DFT results

rev-vdW-DF2 predicts that the reaction cyclo[C(CHCH2)CHCHCHCH]* → cyclo[C(CHCH)CHCHCHCH]* + H* on Rh(211) (remark: not checked against measurements) has a reaction energy (each species adsorbed separately) of 0.24 eV.
r²SCAN-D4//ωB97X-D3(BJ) predicts that the reaction MoF$_4$Cl$_2$(g) → MoF$_3$Cl$_2$(g) + F(g) (remark: not checked against measurements) has a bond dissociation energy at 0 K of 3.69 eV.
PBE0-D3(BJ) predicts that the gas-phase reaction MoCpMe(CO)3 + SiH4 → MoCpH(CO)3 + SiH3Me has a magnitude of the transition state's imaginary frequency of 157 cm-1, a Si-H distance in the transition state (breaking bond) of 1.952 Å, a Mo-C distance in the transition state (breaking bond) of 2.361 Å, a Mo-H distance in the transition state (forming bond) of 1.725 Å and a C-Si distance in the transition state (forming bond) of 2.032 Å.
RPBE ΔSCF on r²SCAN+rVV10 geometries predicts that a surface W atom (bonded to 10 W, and to W of the adsorbate; level with the adsorbate-free surface's top heavy atom) beside reacted WCl5 (split into Cl3W (on W) and 2 × Cl (on W)) on pristine W(110) (θ = 0.88 nm⁻²) (remark: its lab check passed, but had no case like this; other products may be lower) has a core-level W 4f7/2 binding energy (from the Fermi level, calibrated to one measured line) of 30.99 eV and a core-level W 4f7/2 binding-energy shift (relative to the substrate's own line) of -0.41 eV.
r²SCAN+rVV10 gives SO2 adsorbed on bare Co(0001) (coverage 1.19 per nm², intact) (remark: this method missed its lab check) an adsorption energy (negative if bound) of -1.82 eV.
PBE0-D3(BJ) gives gaseous ScCp2(OMe) a shortest Sc-C distance (centre to ligand) of 2.474 Å, a longest Sc-C distance (centre to ligand) of 2.497 Å, a Sc-O distance (centre to ligand) of 1.887 Å, an intrinsic atomic orbital charge on the central Sc of 1.34 e and a Bader charge on the central Sc of 1.90 e.
PBE0-D3(BJ) on r²SCAN+rVV10 geometries gives the reaction Si-O + HF → Si-F + H-O of one molecule with one Si-O bond in densified a-SiO$_2$ (single typical site: bond length 1.63 Å, Si under attack with 4 O neighbors, departing O with 2 Si neighbors and a bond angle of 131°) (remark: the glass is a bond-switching model; the highest of 2 saddles) a calculated gap of the cell at Γ (at the transition state) of 8.16 eV.
optB86b-vdW on r²SCAN geometries predicts that Ta on Ti's site in TiSi2 (Fddd) (remark: not checked against measurements) has a solution energy (against bulk Ta and bulk Ti) of 0.19 eV.
r²SCAN + Boltzmann transport with a constant relaxation time predicts that Pt$_5$Al$_3$ (No. 55) (after r2SCAN structural relaxation, unit cell with c < a < b) (remark: this method missed its lab check on Hall coefficients for a constant mean free path) has an ordinary weak-field Hall coefficient at 295 K (negative if electron-like) (field along a) of -7.22 ×10⁻¹⁰ m³/C, an ordinary weak-field Hall coefficient at 295 K (negative if electron-like) (field along b) of -2.15 ×10⁻¹⁰ m³/C, an ordinary weak-field Hall coefficient at 295 K (negative if electron-like) (field along c) of -2.18 ×10⁻¹⁰ m³/C and an ordinary weak-field Hall coefficient at 295 K (negative if electron-like) (averaged over directions) of -3.85 ×10⁻¹⁰ m³/C.
DFT-r2SCAN predicts that an O atom (bonded to 1 In, 1 Ga and 1 Zn; 2.21 Å from the defect) at interstitial H (charge +1; as a hydroxyl; nearest metals Ga at 2.4 Å, Zn at 2.7 Å, Zn at 2.8 Å, Zn at 2.9 Å and Ga at 3.0 Å) in amorphous mixed oxide of indium, gallium and zinc in the atomic proportions 3:1:1 (remark: such values missed their lab check; a learned potential made the glass) has a quadrupole coupling C_Q of ¹⁷O of 4.23 MHz and a field-gradient asymmetry η of 0.63.
RPBE//rev-vdW-DF2 predicts that CHCHCHCHCHC(a) → CHCCHCHCHC(a) + H(a) on the (110) face of CsCl-prototype RuSi terminated by both Ru and Si (remark: the barrier may be too low, as DFT didn't follow the whole path) has an activation barrier from the adsorbed reactant of 0.80 eV.
transition-state theory on rev-vdW-DF2//r²SCAN+rVV10 gives the reaction SiH2(g) + CH3* → CH2(SiH3)* (insertion in a surface bond) at a surface C atom on otherwise H-covered 4H-SiC(000-1) (a neighbouring C bears H, 0.98 nm² cell) (remark: not checked against measurements) a log10 of the rate constant of crossing the barrier in s⁻¹ (from the adsorbed state, 1100 °C) of 10.0 and a log10 of the rate constant of crossing the barrier in s⁻¹ (from the adsorbed state, 1350 °C) of 10.4.
DD-PBE0 on HSE06 geometries gives the C-H pair (C$_\text{O}$–H$_\text{i}$) in beta-gallium oxide (No. 12) (charge 0, spin 1/2, on the O site with 3 Ga at a mean 1.91 Å, about Cs symmetry, nucleus: Ga with 3 O at 1.84 to 1.88 Å and 1 C at 1.91 Å, 1.91 Å from the atom with the most spin) (remark: this charge is never the stable one; the isotropic part lacks core polarization) an isotropic ⁶⁹Ga hyperfine coupling a of -148 MHz and an axial ⁶⁹Ga hyperfine coupling b (A∥ = a + 2b) of 3.34 MHz.
r²SCAN+rVV10 gives the reaction [C4H4N]* + MoO2Cl2 → Cl* + [C4H4N]MoO2Cl* at a full inhibitor layer of pyrrole (bound by pyrrole → C4H4N* + ½ H2; 3.9 per nm²) on bare TiN(100) surface (supercell area of 1.78 nm²) (remark: not checked against measurements; its electronic state is in doubt; other bonds change too) a transition-state energy (relative to the separated reactants) of -1.46 eV and an activation barrier (from the adsorbed state) of 0.95 eV.
ωB97M-V/C-PCM//B3LYP-D4 gives the aqueous cleavage of the Ga-O bond of Ga(OH)2(H2O)-OGa(OH)2(H2O) (a cluster model of Ga2O3) by NH3 (3 further explicit waters, etchant at 1 mol/L, a path on which the metal first binds the new group) (remark: this method missed its lab check; the change with temperature is unreliable; the metal has fewer neighbors than in many solids, so may react far more easily than its film; the metal may hold too few waters; ωB97M-V's barriers on metals are below measured ones; forms with a further bridge, which can be much lower, were left out) a log10 of the Eyring rate per bond in s⁻¹ (80 °C, 1 mol/L of etchant) of 6.7.
r²SCAN + a Boltzmann size-effect model gives 211 MAX phase Nb$_2$AlC ((11$\bar{2}$0)-oriented single crystal, current direction [1$\bar{1}$00], completely diffuse boundary scattering at the surfaces) (remark: not checked against measurements; its bulk resistivity comes from a calculation that missed its lab check) a thin-film resistivity at 295 K (5 nm thick) of 23.9 μΩ cm, a thin-film resistivity at 295 K (10 nm thick) of 17.9 μΩ cm and a thin-film resistivity at 295 K (20 nm thick) of 14.7 μΩ cm.